GGA-PBEsol run on cubic scandium trifluoride (remark: doubtful: two programs disagree under PBEsol) finished: C11 = 255.1 GPa, C12 = 18.71 GPa, C44 = 18.03 GPa
GGA-PBEsol run on KNa2VSe4 (potassium sodium vanadium selenide) (I-42m, no. 121) (remark: doubtful: the cell is unstable against strain in DFT) finished: C11 = 41.05 GPa, C12 = 15.89 GPa, C13 = 12.20 GPa, C33 = 23.32 GPa, C44 = 3.76 GPa
PET-OMat-S+D3(BJ) (machine-learned potential) run on ZrMo2O8 (zirconium molybdate) (P-3m1, no. 164) finished: C11 = 88.91 GPa, C12 = 69.43 GPa, C13 = 21.22 GPa, C33 = 16.32 GPa, C44 = 4.32 GPa
GGA-PBEsol run on Lu6IrTe2 (P-62m) (remark: doubtful: the cell is unstable against strain in DFT) finished: C11 = 29.55 GPa, C12 = 145.0 GPa, C13 = 49.92 GPa, C33 = 112.9 GPa, C44 = 56.52 GPa